First-principles data

Within LDA+SOC, trigonal Ba1 O6 Rh1 Te1 (space group P312, No. 149) is found to have a density of states within about 0.2 eV of the Fermi level of 0.620 states/eV per atom, a largest spin moment on one atom of 0.544 μB and a largest orbital moment on one atom, in size of 0.164 μB.
Within LAK, tetragonal Au1 In1 Ni2 (space group P4/mmm, No. 123) (under biaxial strain of -0.75% in the (100) plane) is found to have a density of states within about 0.2 eV of the Fermi level of 0.300 states/eV per atom and a mean Fermi velocity of 4.198 10⁵ m/s.
Within DFT (PBEsol), Nb8Ti (space group I4/mmm) (-2.4% biaxial strain in the (100) plane) is found to have a density of states within about 0.2 eV of the Fermi level of 1.512 states/eV per atom, an energy relative to the unstrained cell of 16.87 meV/atom and a mean in-plane stress, positive in tension of -6.577 GPa.
Within hybrid DFT (HSE06), tetragonal Fe1 Ir2 Mo1 (space group P4/mmm, No. 123) is found to have a density of states within about 0.2 eV of the Fermi level of 0.418 states/eV per atom and a mean Fermi velocity of 5.073 10⁵ m/s.